the study of a defect in HSE06 (on r2SCAN+rVV10's structures) gives the H interstitial (H_{i}) in orthorhombic PbCuBr3 (Cmcm, #63) a donor level below the CBM (HSE06) of 1.08 eV, a HSE06 acceptor ionisation energy of the defect, measured from the top of the valence band of 1.60 eV and a HSE06 depth of the defect's deepest level from the nearer band edge of 1.08 eV. HSE06 hybrid DFT gives Li at the Mg position (Li_{Mg}) in tetragonal Mg2PoSe (I-42d, #122) a donor level below the CBM (HSE06) of 2.33 eV. the study of a defect in HSE06 (on r2SCAN+rVV10's structures) gives the H interstitial (H_{i}) in orthorhombic RbI3 (Pnma, #62) a donor level below the CBM (HSE06) of 1.32 eV, a HSE06 acceptor ionisation energy of the defect, measured from the top of the valence band of 1.48 eV and a HSE06 depth of the defect's deepest level from the nearer band edge of 1.26 eV.